Simulation summary

Formula	System	Method	Remark	Result
bare monoclinic HfO2(-111)	Cl atom (bonded to Cl) of intact adsorbed Cl2, coverage 0.76 per nm²	r2SCAN ΔSCF on r2SCAN+rVV10 geometries	not checked against measurements; at best metastable, as a reacted form is lower	Cl 2p3/2 XPS shift, initial-state part (ref. Cl bonded to Cl in Cl2 gas) 0.04 eV
adsorbate-free hexagonal La2O3(0001)	Cl atom (bonded to Si, and to La of the surface) of intact adsorbed SiMe3Cl, coverage = 0.83/nm2	r2SCAN ΔSCF on r2SCAN+rVV10 geometries	not checked against measurements; at best metastable, as a reacted form is lower	initial-state part of the Cl 2p3/2 shift (relative to Cl bonded to Si in gaseous SiMe3Cl) 0.60 eV
fully NH-covered TiN(111), with NH on the N sites that continue the bulk lattice	Cl atom (bonded to Al; accepting 2 H bonds from N) of intact adsorbed AlMe2Cl, coverage = 1.08/nm2	r2SCAN ΔSCF on r2SCAN+rVV10 geometries	not checked against measurements; an idealized termination; a bond of the surface opens	initial-state part of the Cl 2p3/2 shift (relative to Cl bonded to Al in gaseous AlMe2Cl, after adding the adsorbate-free surface's work function) -2.25 eV